PET-MAD-S 1.6+D3(BJ) (machine-learned potential) run on ordered Al₁.₅In₀.₅Se₅ (P1) finished: B0 = 20 GPa